{"compound": "ScK2F5", "space_group": "C2/m", "method": "r²SCAN", "mean atoms-in-molecules (AIM) basin volume for K [Å³]": 19.0, "mean atoms-in-molecules (AIM) basin volume for Sc [Å³]": 8.1, "mean atoms-in-molecules (AIM) basin volume for F [Å³]": 15.9}
{"compound": "Au4La3Ge2", "space_group": "C2/m", "method": "r²SCAN", "mean atoms-in-molecules (AIM) basin volume for La [Å³]": 21.8, "mean atoms-in-molecules (AIM) basin volume for Au [Å³]": 26.2, "mean atoms-in-molecules (AIM) basin volume for Ge [Å³]": 23.2}
{"compound": "FeNi5", "space_group": "C2/m", "method": "r²SCAN", "mean atoms-in-molecules (AIM) basin volume for Fe [Å³]": 10.1, "mean atoms-in-molecules (AIM) basin volume for Ni [Å³]": 10.9}
{"compound": "Mg2SrBa2", "space_group": "Cmmm", "method": "r²SCAN", "mean atoms-in-molecules (AIM) basin volume for Ba [Å³]": 47.9, "mean atoms-in-molecules (AIM) basin volume for Sr [Å³]": 25.8, "mean atoms-in-molecules (AIM) basin volume for Mg [Å³]": 52.0}
{"compound": "In4NiBa", "space_group": "Cmcm", "method": "r²SCAN", "mean atoms-in-molecules (AIM) basin volume for Ba [Å³]": 26.5, "mean atoms-in-molecules (AIM) basin volume for Ni [Å³]": 17.4, "mean atoms-in-molecules (AIM) basin volume for In [Å³]": 26.4}
{"compound": "Zn3Pt2", "space_group": "C2/m", "method": "r²SCAN", "mean atoms-in-molecules (AIM) basin volume for Pt [Å³]": 19.1, "mean atoms-in-molecules (AIM) basin volume for Zn [Å³]": 11.1}
{"compound": "GaCu5P", "space_group": "P4/mmm", "method": "r²SCAN", "mean atoms-in-molecules (AIM) basin volume for Cu [Å³]": 12.0, "mean atoms-in-molecules (AIM) basin volume for Ga [Å³]": 13.7, "mean atoms-in-molecules (AIM) basin volume for P [Å³]": 15.3}
{"compound": "Sn2Ga3IrSc3", "space_group": "P-62m", "method": "r²SCAN", "mean atoms-in-molecules (AIM) basin volume for Sc [Å³]": 12.2, "mean atoms-in-molecules (AIM) basin volume for Ir [Å³]": 24.9, "mean atoms-in-molecules (AIM) basin volume for Ga [Å³]": 17.2, "mean atoms-in-molecules (AIM) basin volume for Sn [Å³]": 31.3}
{"compound": "IrCoGe", "space_group": "Pnma", "method": "r²SCAN", "mean atoms-in-molecules (AIM) basin volume for Co [Å³]": 10.4, "mean atoms-in-molecules (AIM) basin volume for Ir [Å³]": 17.5, "mean atoms-in-molecules (AIM) basin volume for Ge [Å³]": 11.5}
{"compound": "Al4RhEu2Ge2", "space_group": "I4/mmm", "method": "r²SCAN", "mean atoms-in-molecules (AIM) basin volume for Eu [Å³]": 21.3, "mean atoms-in-molecules (AIM) basin volume for Rh [Å³]": 37.0, "mean atoms-in-molecules (AIM) basin volume for Al [Å³]": 9.2, "mean atoms-in-molecules (AIM) basin volume for Ge [Å³]": 32.8}
{"compound": "CuNi16La2", "space_group": "R3m", "method": "r²SCAN", "mean atoms-in-molecules (AIM) basin volume for La [Å³]": 18.9, "mean atoms-in-molecules (AIM) basin volume for Ni [Å³]": 12.1, "mean atoms-in-molecules (AIM) basin volume for Cu [Å³]": 11.4}
{"compound": "Co3Ta2Se8", "space_group": "Pbam", "method": "r²SCAN", "mean atoms-in-molecules (AIM) basin volume for Co [Å³]": 12.2, "mean atoms-in-molecules (AIM) basin volume for Ta [Å³]": 13.2, "mean atoms-in-molecules (AIM) basin volume for Se [Å³]": 27.1}
{"compound": "Cu2Pd3Mn", "space_group": "P-3m1", "method": "r²SCAN", "mean atoms-in-molecules (AIM) basin volume for Mn [Å³]": 10.5, "mean atoms-in-molecules (AIM) basin volume for Pd [Å³]": 16.5, "mean atoms-in-molecules (AIM) basin volume for Cu [Å³]": 11.3}
{"compound": "Y7BBr12", "space_group": "R-3", "method": "r²SCAN+rVV10", "mean atoms-in-molecules (AIM) basin volume for Y [Å³]": 16.2, "mean atoms-in-molecules (AIM) basin volume for B [Å³]": 26.2, "mean atoms-in-molecules (AIM) basin volume for Br [Å³]": 35.9}
{"compound": "CoZrHf2", "space_group": "Cmcm", "method": "r²SCAN", "mean atoms-in-molecules (AIM) basin volume for Hf [Å³]": 19.6, "mean atoms-in-molecules (AIM) basin volume for Zr [Å³]": 18.2, "mean atoms-in-molecules (AIM) basin volume for Co [Å³]": 20.5}
{"compound": "BiAu4Pd3", "space_group": "I4/mmm", "method": "r²SCAN", "mean atoms-in-molecules (AIM) basin volume for Pd [Å³]": 15.9, "mean atoms-in-molecules (AIM) basin volume for Au [Å³]": 18.6, "mean atoms-in-molecules (AIM) basin volume for Bi [Å³]": 19.8}
{"compound": "VK2RbF6", "space_group": "P2_1/c", "method": "r²SCAN+U", "mean atoms-in-molecules (AIM) basin volume for Rb [Å³]": 25.4, "mean atoms-in-molecules (AIM) basin volume for K [Å³]": 20.0, "mean atoms-in-molecules (AIM) basin volume for V [Å³]": 7.8, "mean atoms-in-molecules (AIM) basin volume for F [Å³]": 16.7}
{"compound": "GaAgMgLa", "space_group": "F-43m", "method": "r²SCAN", "mean atoms-in-molecules (AIM) basin volume for La [Å³]": 22.8, "mean atoms-in-molecules (AIM) basin volume for Mg [Å³]": 8.1, "mean atoms-in-molecules (AIM) basin volume for Ag [Å³]": 29.8, "mean atoms-in-molecules (AIM) basin volume for Ga [Å³]": 31.4}
{"compound": "C18F16", "space_group": "P-1", "method": "r²SCAN+rVV10", "mean atoms-in-molecules (AIM) basin volume for C [Å³]": 8.5, "mean atoms-in-molecules (AIM) basin volume for F [Å³]": 15.0}
{"compound": "Cs7Ca4N45", "space_group": "P-1", "method": "r²SCAN", "mean atoms-in-molecules (AIM) basin volume for Cs [Å³]": 37.1, "mean atoms-in-molecules (AIM) basin volume for Ca [Å³]": 12.4, "mean atoms-in-molecules (AIM) basin volume for N [Å³]": 15.3}
{"compound": "Al2CuPt4Y", "space_group": "R-3m", "method": "r²SCAN", "mean atoms-in-molecules (AIM) basin volume for Y [Å³]": 14.9, "mean atoms-in-molecules (AIM) basin volume for Pt [Å³]": 24.1, "mean atoms-in-molecules (AIM) basin volume for Cu [Å³]": 9.6, "mean atoms-in-molecules (AIM) basin volume for Al [Å³]": 5.7}
{"compound": "Pd9MgSc2", "space_group": "P4/mmm", "method": "r²SCAN", "mean atoms-in-molecules (AIM) basin volume for Sc [Å³]": 9.8, "mean atoms-in-molecules (AIM) basin volume for Mg [Å³]": 5.5, "mean atoms-in-molecules (AIM) basin volume for Pd [Å³]": 17.9}
{"compound": "Cd2Ge2AsP3", "space_group": "C2", "method": "r²SCAN", "mean atoms-in-molecules (AIM) basin volume for Cd [Å³]": 21.7, "mean atoms-in-molecules (AIM) basin volume for Ge [Å³]": 17.5, "mean atoms-in-molecules (AIM) basin volume for As [Å³]": 28.2, "mean atoms-in-molecules (AIM) basin volume for P [Å³]": 26.1}
{"compound": "Ba3Eu2MoO9", "space_group": "C2/m", "method": "r²SCAN", "mean atoms-in-molecules (AIM) basin volume for Ba [Å³]": 24.1, "mean atoms-in-molecules (AIM) basin volume for Eu [Å³]": 14.5, "mean atoms-in-molecules (AIM) basin volume for Mo [Å³]": 8.4, "mean atoms-in-molecules (AIM) basin volume for O [Å³]": 14.5}
{"compound": "GaPdNi2", "space_group": "P4/mmm", "method": "r²SCAN", "mean atoms-in-molecules (AIM) basin volume for Ni [Å³]": 11.4, "mean atoms-in-molecules (AIM) basin volume for Pd [Å³]": 15.4, "mean atoms-in-molecules (AIM) basin volume for Ga [Å³]": 11.3}
{"compound": "Zr6C2O", "space_group": "Pnnm", "method": "r²SCAN", "mean atoms-in-molecules (AIM) basin volume for Zr [Å³]": 18.2, "mean atoms-in-molecules (AIM) basin volume for C [Å³]": 15.3, "mean atoms-in-molecules (AIM) basin volume for O [Å³]": 11.0}
{"compound": "C12H10Cl2HgN2O4", "space_group": "P-1", "method": "r²SCAN+rVV10", "mean atoms-in-molecules (AIM) basin volume for N [Å³]": 13.4, "mean atoms-in-molecules (AIM) basin volume for H [Å³]": 5.0, "mean atoms-in-molecules (AIM) basin volume for Hg [Å³]": 19.1, "mean atoms-in-molecules (AIM) basin volume for C [Å³]": 9.3, "mean atoms-in-molecules (AIM) basin volume for O [Å³]": 17.6, "mean atoms-in-molecules (AIM) basin volume for Cl [Å³]": 29.3}
{"compound": "Ga3Mo2Nb4C3", "space_group": "C2/c", "method": "r²SCAN", "mean atoms-in-molecules (AIM) basin volume for Nb [Å³]": 13.5, "mean atoms-in-molecules (AIM) basin volume for Mo [Å³]": 14.3, "mean atoms-in-molecules (AIM) basin volume for Ga [Å³]": 18.2, "mean atoms-in-molecules (AIM) basin volume for C [Å³]": 10.4}
{"compound": "cesium dichloroiodate", "space_group": "R-3m", "method": "r²SCAN+rVV10", "mean atoms-in-molecules (AIM) basin volume for Cs [Å³]": 36.8, "mean atoms-in-molecules (AIM) basin volume for I [Å³]": 38.9, "mean atoms-in-molecules (AIM) basin volume for Cl [Å³]": 30.7}
{"compound": "Ir5NbMg2B2", "space_group": "P4/mbm", "method": "r²SCAN", "mean atoms-in-molecules (AIM) basin volume for Mg [Å³]": 5.2, "mean atoms-in-molecules (AIM) basin volume for Nb [Å³]": 11.7, "mean atoms-in-molecules (AIM) basin volume for Ir [Å³]": 20.1, "mean atoms-in-molecules (AIM) basin volume for B [Å³]": 6.5}
{"compound": "Sn2Pd3La2", "space_group": "C2/m", "method": "r²SCAN", "mean atoms-in-molecules (AIM) basin volume for La [Å³]": 23.0, "mean atoms-in-molecules (AIM) basin volume for Pd [Å³]": 22.2, "mean atoms-in-molecules (AIM) basin volume for Sn [Å³]": 24.9}
{"compound": "MoCo2", "space_group": "Cmcm", "method": "r²SCAN", "mean atoms-in-molecules (AIM) basin volume for Mo [Å³]": 13.6, "mean atoms-in-molecules (AIM) basin volume for Co [Å³]": 11.6}